Computed values

## bare Ru(0001), reaction PC4H11O3* + PC4H10O3* → P2C8H19O5* + H2O* at a full inhibitor layer of butylphosphonic acid (bound by BuPO3H2 → PC4H10O3* + ½ H2; 5.7 per nm²), 1.57 nm² cell
transition-state theory on optB88-vdW//r2SCAN+rVV10 results
remark: r2SCAN+rVV10 missed its lab check on layers' densities and losses; a lower path may exist; faster ways of decomposing weren't searched; other bonds change too; the product can fall back, so it assumes a further step that takes 1 s; the products may lie far above their lowest places; with estimated vibrations
log10 of the net rate per site in s⁻¹ at 150 °C, ignoring competing reactions: -10.6
log10 of the net rate per site in s⁻¹ at 250 °C, ignoring competing reactions: -8.6
log10 of the net rate per site in s⁻¹ at 350 °C, ignoring competing reactions: -7.2
log10 of the net rate per site in s⁻¹ at 450 °C, ignoring competing reactions: -6.2

## bare Mo(110), diethylzinc adsorbed on a full inhibitor layer of butanethiol (bound by BuSH → C4H9S* + ½ H2; 5.9 per nm²), less one molecule per cell,, 1.54 nm² cell
r2SCAN+rVV10 results
smallest separation between an Zn atom of the molecule and an H atom of an inhibitor: 2.78 Å
height of the precursor's Zn relative to the undisturbed layer's topmost non-H atom: 2.2 Å
Bader net charge of the adsorbate: 0.00 e

## amorphous WO3 with 4.1 OH per nm² (a model of tungsten's native oxide), reaction C5H13O3Si* + H2O → C5H14O3Si + OH* at a full inhibitor layer of trimethoxy(propyl)silane (bound by Si(nPr)(OMe)3 + H* → SiC5H13O2* + CH4O; 2.0 per nm²), 1.46 nm² cell, gas at 10 Pa
transition-state theory on HSE06-D3(BJ)//r2SCAN+rVV10 results
remark: r2SCAN+rVV10 missed its lab check on layers' densities and losses; a higher saddle may lie on the way; one patch of a glass that a learned potential made; with estimated vibrations
log10 of the net rate per site in s⁻¹ at 150 °C, ignoring competing reactions: -14.8
log10 of the net rate per site in s⁻¹ at 250 °C, ignoring competing reactions: -11.9
log10 of the net rate per site in s⁻¹ at 350 °C, ignoring competing reactions: -10.0
log10 of the net rate per site in s⁻¹ at 450 °C, ignoring competing reactions: -8.5

## clean a-HfO2 surface, reaction Ru(tmm)(CO)3 → Ru(tmm)(CO)2* + CO (Ru(tmm)(CO)3 = tricarbonyl(trimethylenemethane)ruthenium) at a full inhibitor layer of (dimethylamino)trimethylsilane (bound by SiMe3(NMe2) → SiC3H9* + C2H6N*; 0.8 per nm²), 1.19 nm² periodic slab, gas held at 10 Pa
transition-state theory on rev-vdW-DF2//r2SCAN+rVV10 results
remark: not checked against measurements; one patch of a glass that a learned potential made; with estimated vibrations
log10 of the net rate per site in s⁻¹ at 150 °C, ignoring competing reactions: -11.9
log10 of the net rate per site in s⁻¹ at 250 °C, ignoring competing reactions: -9.8
log10 of the net rate per site in s⁻¹ at 350 °C, ignoring competing reactions: -8.3

## bare W(110), tetrakis(dimethylamido)zirconium adsorbed on a full inhibitor layer of aniline (bound by aniline → C6H6N* + ½ H2; 2.7 per nm²), 1.48 nm² cell
optB88-vdW//r2SCAN+rVV10 results
remark: not checked against measurements
adsorption energy for molecular (undissociated) adsorption, negative if favorable: -1.17 eV

## Cu(111) (clean surface), reaction Ru(tmm)(CO)3 → Ru(CO)3* + tmm* (Ru(tmm)(CO)3 = tricarbonyl(trimethylenemethane)ruthenium), 0.88 nm² supercell
r2SCAN+rVV10 results
remark: this method missed its lab check on barriers; crowded by its periodic images; the saddle covers only part of the step; the saddle may be that of another motion
apparent barrier (transition state vs. separated reactants): -0.54 eV
greatest barrier out of a local minimum on the reaction path: 0.64 eV

## rutile SnO2(110), hydroxylated (terminal OH: 4.7 nm⁻², bridging OH: 4.7 nm⁻²), reaction O-H* + HfCp(NMe2)3 → O-Hf(NMe2)3* + CpH (with further changes of bonds; HfCp(NMe2)3 = (cyclopentadienyl)tris(dimethylamido)hafnium), 1.29 nm² supercell
HSE06-D3(BJ)//r2SCAN+rVV10 results
remark: r2SCAN+rVV10 missed its lab check on barriers; a higher saddle may lie on the way; a lower path may exist; sensitive to the slab's thickness
apparent barrier (transition state vs. separated reactants): 0.03 eV

## β-Si3N4(0001) with Si-H and NH surface densities of 6.0 and 6.0 nm⁻², tetrakis(dimethylamido)hafnium adsorbed, 1.50 nm² supercell
transition-state theory on optB88-vdW//r2SCAN+rVV10 results
remark: not checked against measurements
base-10 logarithm of the rate constant for desorption of the intact molecule in s⁻¹ at 150 °C: 10.6
base-10 logarithm of the rate constant for desorption of the intact molecule in s⁻¹ at 250 °C: 12.6

## clean TiN(100) surface, reaction C2H5* → C2H4 + H* at a full inhibitor layer of iodoethane (bound by EtI → C2H5* + I*; 1.7 per nm²), 1.78 nm² supercell
transition-state theory on rev-vdW-DF2//r2SCAN+rVV10 results
remark: r2SCAN+rVV10 missed its lab check on layers' densities and losses; the loss may only thin the layer
log10 of the net rate per site in s⁻¹ at 150 °C, ignoring competing reactions: -0.3
log10 of the net rate per site in s⁻¹ at 250 °C, ignoring competing reactions: 2.5
log10 of the net rate per site in s⁻¹ at 350 °C, ignoring competing reactions: 4.2
log10 of the net rate per site in s⁻¹ at 450 °C, ignoring competing reactions: 5.5

## (101) surface of α-cristobalite SiO2 with 4.9 single Si-OH groups per nm², HfCl4 adsorbed on a full inhibitor layer of (dimethylamino)trimethylsilane (bound by SiMe3(NMe2) + H* → SiC3H9* + C2H7N; 2.5 per nm²), 1.63 nm² supercell
transition-state theory on optB88-vdW//r2SCAN+rVV10 results
remark: not checked against measurements; with estimated vibrations
base-10 logarithm of the rate constant for desorption of the intact molecule in s⁻¹ at 150 °C: 11.7
base-10 logarithm of the rate constant for desorption of the intact molecule in s⁻¹ at 250 °C: 12.7

## a-MoO3 with 4.1 OH/nm² (Mo native oxide model), tetrakis(dimethylamido)hafnium adsorbed on a full inhibitor layer of 3-hexyne (bound by hexyne + H* → C6H11*; 2.7 per nm²), 1.46 nm² supercell
r2SCAN+rVV10 results
remark: not checked against measurements; one patch of a glass that a learned potential made
adsorption energy for molecular (undissociated) adsorption, negative if favorable: -0.66 eV

## clean cobalt (0001) versus OH-terminated amorphous SiO2 (4.1 OH/nm²), initial uptake of tricarbonyl(1,3-cyclohexadiene)ruthenium with no inhibitor, under 10 Pa of precursor
transition-state theory on r2SCAN+rVV10 (no better than guessing on published processes) results
remark: this method missed its lab check on sticking probabilities; first steps on ideal surfaces, not a film's selectivity; one patch of a glass that a learned potential made; the limits are for a further step that takes 1 s or no time; the slab has a lower form; this approach missed its lab check on selectivity; uptake on Co(0001) may be too high; uptake on SiO2 may be too low
lower estimate of log10 of the relative uptake rate, Co(0001) vs. SiO2, at T = 150 °C: 4.6
lower estimate of log10 of the relative uptake rate, Co(0001) vs. SiO2, at T = 250 °C: 4.8
lower estimate of log10 of the relative uptake rate, Co(0001) vs. SiO2, at T = 350 °C: 4.9
maximum log10 ratio of uptake rates, Co(0001) over SiO2, at 150 °C (upper bound): 12.4
maximum log10 ratio of uptake rates, Co(0001) over SiO2, at 250 °C (upper bound): 13.5
maximum log10 ratio of uptake rates, Co(0001) over SiO2, at 350 °C (upper bound): 12.0